Task: estimate the DFT (r2SCAN) result for Ca2Co3Rh2B4 in Fmmm, no. 69.
Answer: total magnetic moment per atom 0.00 Bohr magnetons per atom

Q: What does r2SCAN+U give for ZnCrF6 in R-3, no. 148?
A: The total magnetic moment per atom is 0.25 Bohr magnetons per atom.

Q: What does DFT (r2SCAN) give for AgMg(CO3)2 in P-1?
A: The total magnetic moment per atom is 0.00 Bohr magnetons per atom.

Task: estimate the r2SCAN+rVV10 result for RaCeCuS3 in Cmcm, no. 63.
Answer: total magnetic moment per atom 0.00 Bohr magnetons per atom

Q: What does DFT (r2SCAN) give for La8FeCu2 in C2/m, no. 12?
A: The total magnetic moment per atom is 0.00 Bohr magnetons per atom.

Q: What does r2SCAN+rVV10 give for Na3Pu2HfSe6 in C2/m, no. 12?
A: The total magnetic moment per atom is 0.92 Bohr magnetons per atom.

Q: What does DFT (r2SCAN) give for NiMnNp2S5 in Cmc2_1, no. 36?
A: The total magnetic moment per atom is 1.22 Bohr magnetons per atom.

Q: What does r2SCAN+rVV10 give for MnPdTe6 in R-3, no. 148?
A: The total magnetic moment per atom is 0.32 Bohr magnetons per atom.